Calculations on gaseous Te(SiH3) (name: (silyl)tellurium) with binary-encounter-Bethe (BEB) theory on Hartree-Fock orbitals with an ωB97M-V threshold (remark: not checked against measurements) yield a total electron impact ionisation cross-section at 70 eV of 9.60 Å², a total electron impact ionisation cross-section at 100 eV of 8.71 Å², a total electron impact ionisation cross-section at 200 eV of 6.24 Å², a total electron impact ionisation cross-section at 500 eV of 3.38 Å² and a total electron impact ionisation cross-section at 1000 eV of 1.99 Å².
With binary-encounter-Bethe (BEB) theory on Hartree-Fock orbitals with an ωB97M-V threshold, we obtain for gaseous Ti(iPr)(OMe)3 (name: isopropyltrimethoxotitanium) (remark: not checked against measurements; Hartree-Fock's electronic state may differ from DFT's) a total electron impact ionisation cross-section at 70 eV of 24.0 Å², a total electron impact ionisation cross-section at 100 eV of 23.9 Å², a total electron impact ionisation cross-section at 200 eV of 19.6 Å², a total electron impact ionisation cross-section at 500 eV of 11.8 Å² and a total electron impact ionisation cross-section at 1000 eV of 7.23 Å².
Calculations on gaseous TeCl (name: tellurium monochloride) with binary-encounter-Bethe (BEB) theory on Hartree-Fock orbitals with an ωB97M-V threshold (remark: not checked against measurements) yield a total electron impact ionisation cross-section at 70 eV of 8.20 Å², a total electron impact ionisation cross-section at 100 eV of 7.57 Å², a total electron impact ionisation cross-section at 200 eV of 5.56 Å², a total electron impact ionisation cross-section at 500 eV of 3.08 Å² and a total electron impact ionisation cross-section at 1000 eV of 1.82 Å².
Calculations on gaseous Hf(SiH3)Cl3 (name: trichloro(silyl)hafnium) with binary-encounter-Bethe (BEB) theory on Hartree-Fock orbitals with an ωB97M-V threshold (remark: not checked against measurements; Hartree-Fock's electronic state may differ from DFT's) yield a total electron impact ionisation cross-section at 70 eV of 16.8 Å², a total electron impact ionisation cross-section at 100 eV of 16.0 Å², a total electron impact ionisation cross-section at 200 eV of 12.3 Å², a total electron impact ionisation cross-section at 500 eV of 7.05 Å² and a total electron impact ionisation cross-section at 1000 eV of 4.23 Å².
With binary-encounter-Bethe (BEB) theory on Hartree-Fock orbitals with an ωB97M-V threshold, we obtain for gaseous TiOI2 (name: diiodooxotitanium) (remark: not checked against measurements; Hartree-Fock's electronic state may differ from DFT's) a total electron impact ionisation cross-section at 70 eV of 14.0 Å², a total electron impact ionisation cross-section at 100 eV of 13.2 Å², a total electron impact ionisation cross-section at 200 eV of 10.0 Å², a total electron impact ionisation cross-section at 500 eV of 5.74 Å² and a total electron impact ionisation cross-section at 1000 eV of 3.45 Å².
With binary-encounter-Bethe (BEB) theory on Hartree-Fock orbitals with an ωB97M-V threshold, we obtain for gaseous Mo(O2CH)3 (name: tris(formato)molybdenum) (remark: not checked against measurements; Hartree-Fock's electronic state may differ from DFT's) a total electron impact ionisation cross-section at 70 eV of 15.9 Å², a total electron impact ionisation cross-section at 100 eV of 16.6 Å², a total electron impact ionisation cross-section at 200 eV of 14.5 Å², a total electron impact ionisation cross-section at 500 eV of 9.17 Å² and a total electron impact ionisation cross-section at 1000 eV of 5.73 Å².
With binary-encounter-Bethe (BEB) theory on Hartree-Fock orbitals with an ωB97M-V threshold, we obtain for gaseous Mg(NH2)(OiPr) (name: amido(isopropoxo)magnesium) (remark: not checked against measurements) a total electron impact ionisation cross-section at 70 eV of 14.8 Å², a total electron impact ionisation cross-section at 100 eV of 14.5 Å², a total electron impact ionisation cross-section at 200 eV of 11.6 Å², a total electron impact ionisation cross-section at 500 eV of 6.82 Å² and a total electron impact ionisation cross-section at 1000 eV of 4.14 Å².
Calculations on gaseous RuO2I2 (name: diiododioxoruthenium) with binary-encounter-Bethe (BEB) theory on Hartree-Fock orbitals with an ωB97M-V threshold (remark: not checked against measurements; its ionization threshold is unsure; Hartree-Fock's electronic state may differ from DFT's) yield a total electron impact ionisation cross-section at 70 eV of 15.4 Å², a total electron impact ionisation cross-section at 100 eV of 14.9 Å², a total electron impact ionisation cross-section at 200 eV of 11.8 Å², a total electron impact ionisation cross-section at 500 eV of 6.94 Å² and a total electron impact ionisation cross-section at 1000 eV of 4.22 Å².
With binary-encounter-Bethe (BEB) theory on Hartree-Fock orbitals with an ωB97M-V threshold, we obtain for gaseous GeH2Et2 (name: diethylgermane) (remark: not checked against measurements) a total electron impact ionisation cross-section at 70 eV of 15.2 Å², a total electron impact ionisation cross-section at 100 eV of 14.6 Å², a total electron impact ionisation cross-section at 200 eV of 11.3 Å², a total electron impact ionisation cross-section at 500 eV of 6.50 Å² and a total electron impact ionisation cross-section at 1000 eV of 3.91 Å².
Calculations on gaseous Ir(OMe)2 (name: dimethoxoiridium) with binary-encounter-Bethe (BEB) theory on Hartree-Fock orbitals with an ωB97M-V threshold (remark: not checked against measurements; Hartree-Fock's electronic state may differ from DFT's; a ground state's spin is unsure) yield a total electron impact ionisation cross-section at 70 eV of 13.8 Å², a total electron impact ionisation cross-section at 100 eV of 13.8 Å², a total electron impact ionisation cross-section at 200 eV of 11.4 Å², a total electron impact ionisation cross-section at 500 eV of 6.95 Å² and a total electron impact ionisation cross-section at 1000 eV of 4.28 Å².
Calculations on gaseous ZnH(tBu) (name: (tert-butyl)hydridozinc) with binary-encounter-Bethe (BEB) theory on Hartree-Fock orbitals with an ωB97M-V threshold (remark: not checked against measurements) yield a total electron impact ionisation cross-section at 70 eV of 14.1 Å², a total electron impact ionisation cross-section at 100 eV of 13.8 Å², a total electron impact ionisation cross-section at 200 eV of 11.2 Å², a total electron impact ionisation cross-section at 500 eV of 6.79 Å² and a total electron impact ionisation cross-section at 1000 eV of 4.23 Å².
With binary-encounter-Bethe (BEB) theory on Hartree-Fock orbitals with an ωB97M-V threshold, we obtain for gaseous GaOI (name: iodooxogallium) (remark: not checked against measurements) a total electron impact ionisation cross-section at 70 eV of 9.14 Å², a total electron impact ionisation cross-section at 100 eV of 8.83 Å², a total electron impact ionisation cross-section at 200 eV of 7.07 Å², a total electron impact ionisation cross-section at 500 eV of 4.31 Å² and a total electron impact ionisation cross-section at 1000 eV of 2.69 Å².
With binary-encounter-Bethe (BEB) theory on Hartree-Fock orbitals with an ωB97M-V threshold, we obtain for gaseous PMe2(OtBu) (name: (tert-butoxy)dimethylphosphine) (remark: not checked against measurements) a total electron impact ionisation cross-section at 70 eV of 20.9 Å², a total electron impact ionisation cross-section at 100 eV of 20.5 Å², a total electron impact ionisation cross-section at 200 eV of 16.2 Å², a total electron impact ionisation cross-section at 500 eV of 9.52 Å² and a total electron impact ionisation cross-section at 1000 eV of 5.77 Å².
Calculations on gaseous CuH (name: copper monohydride) with binary-encounter-Bethe (BEB) theory on Hartree-Fock orbitals with an ωB97M-V threshold (remark: not checked against measurements; Hartree-Fock's electronic state may differ from DFT's) yield a total electron impact ionisation cross-section at 70 eV of 3.74 Å², a total electron impact ionisation cross-section at 100 eV of 3.83 Å², a total electron impact ionisation cross-section at 200 eV of 3.53 Å², a total electron impact ionisation cross-section at 500 eV of 2.50 Å² and a total electron impact ionisation cross-section at 1000 eV of 1.68 Å².
Calculations on gaseous SeH(NMe2) (name: (dimethylamido)hydridoselenium) with binary-encounter-Bethe (BEB) theory on Hartree-Fock orbitals with an ωB97M-V threshold (remark: not checked against measurements) yield a total electron impact ionisation cross-section at 70 eV of 12.0 Å², a total electron impact ionisation cross-section at 100 eV of 11.6 Å², a total electron impact ionisation cross-section at 200 eV of 9.00 Å², a total electron impact ionisation cross-section at 500 eV of 5.20 Å² and a total electron impact ionisation cross-section at 1000 eV of 3.13 Å².
With binary-encounter-Bethe (BEB) theory on Hartree-Fock orbitals with an ωB97M-V threshold, we obtain for gaseous Ru(acac)(CO)2 (name: (acetylacetonato)dicarbonylruthenium) (remark: not checked against measurements; Hartree-Fock's electronic state may differ from DFT's) a total electron impact ionisation cross-section at 70 eV of 23.1 Å², a total electron impact ionisation cross-section at 100 eV of 23.4 Å², a total electron impact ionisation cross-section at 200 eV of 19.6 Å², a total electron impact ionisation cross-section at 500 eV of 12.0 Å² and a total electron impact ionisation cross-section at 1000 eV of 7.43 Å².
Calculations on gaseous c-Si5H10 (name: cyclopentasilane) with binary-encounter-Bethe (BEB) theory on Hartree-Fock orbitals with an ωB97M-V threshold (remark: not checked against measurements) yield a total electron impact ionisation cross-section at 70 eV of 20.0 Å², a total electron impact ionisation cross-section at 100 eV of 18.4 Å², a total electron impact ionisation cross-section at 200 eV of 13.4 Å², a total electron impact ionisation cross-section at 500 eV of 7.33 Å² and a total electron impact ionisation cross-section at 1000 eV of 4.31 Å².
With binary-encounter-Bethe (BEB) theory on Hartree-Fock orbitals with an ωB97M-V threshold, we obtain for gaseous Se(SH) (name: (sulfanyl)selenium) (remark: not checked against measurements) a total electron impact ionisation cross-section at 70 eV of 8.07 Å², a total electron impact ionisation cross-section at 100 eV of 7.46 Å², a total electron impact ionisation cross-section at 200 eV of 5.50 Å², a total electron impact ionisation cross-section at 500 eV of 3.04 Å² and a total electron impact ionisation cross-section at 1000 eV of 1.80 Å².
Calculations on gaseous Te(NH2)2 (name: diamidotellurium) with binary-encounter-Bethe (BEB) theory on Hartree-Fock orbitals with an ωB97M-V threshold (remark: not checked against measurements) yield a total electron impact ionisation cross-section at 70 eV of 10.1 Å², a total electron impact ionisation cross-section at 100 eV of 9.55 Å², a total electron impact ionisation cross-section at 200 eV of 7.35 Å², a total electron impact ionisation cross-section at 500 eV of 4.22 Å² and a total electron impact ionisation cross-section at 1000 eV of 2.54 Å².
Calculations on gaseous WSF2 (name: difluorosulfidotungsten) with binary-encounter-Bethe (BEB) theory on Hartree-Fock orbitals with an ωB97M-V threshold (remark: not checked against measurements; Hartree-Fock's electronic state may differ from DFT's) yield a total electron impact ionisation cross-section at 70 eV of 9.60 Å², a total electron impact ionisation cross-section at 100 eV of 9.51 Å², a total electron impact ionisation cross-section at 200 eV of 7.86 Å², a total electron impact ionisation cross-section at 500 eV of 4.82 Å² and a total electron impact ionisation cross-section at 1000 eV of 2.98 Å².
With binary-encounter-Bethe (BEB) theory on Hartree-Fock orbitals with an ωB97M-V threshold, we obtain for gaseous SbCl2(SMe) (name: dichloro(methanethiolato)antimony) (remark: not checked against measurements) a total electron impact ionisation cross-section at 70 eV of 16.9 Å², a total electron impact ionisation cross-section at 100 eV of 16.0 Å², a total electron impact ionisation cross-section at 200 eV of 12.1 Å², a total electron impact ionisation cross-section at 500 eV of 6.83 Å² and a total electron impact ionisation cross-section at 1000 eV of 4.07 Å².
With binary-encounter-Bethe (BEB) theory on Hartree-Fock orbitals with an ωB97M-V threshold, we obtain for gaseous SbF2 (name: antimony difluoride) (remark: not checked against measurements) a total electron impact ionisation cross-section at 70 eV of 5.42 Å², a total electron impact ionisation cross-section at 100 eV of 5.50 Å², a total electron impact ionisation cross-section at 200 eV of 4.68 Å², a total electron impact ionisation cross-section at 500 eV of 2.93 Å² and a total electron impact ionisation cross-section at 1000 eV of 1.83 Å².
Calculations on gaseous SbH2Et (name: ethyldihydridoantimony) with binary-encounter-Bethe (BEB) theory on Hartree-Fock orbitals with an ωB97M-V threshold (remark: not checked against measurements) yield a total electron impact ionisation cross-section at 70 eV of 11.0 Å², a total electron impact ionisation cross-section at 100 eV of 10.4 Å², a total electron impact ionisation cross-section at 200 eV of 7.80 Å², a total electron impact ionisation cross-section at 500 eV of 4.40 Å² and a total electron impact ionisation cross-section at 1000 eV of 2.62 Å².
Calculations on gaseous GeH3(SMe) (name: (methanethiolato)germane) with binary-encounter-Bethe (BEB) theory on Hartree-Fock orbitals with an ωB97M-V threshold (remark: not checked against measurements) yield a total electron impact ionisation cross-section at 70 eV of 11.2 Å², a total electron impact ionisation cross-section at 100 eV of 10.5 Å², a total electron impact ionisation cross-section at 200 eV of 7.87 Å², a total electron impact ionisation cross-section at 500 eV of 4.41 Å² and a total electron impact ionisation cross-section at 1000 eV of 2.62 Å².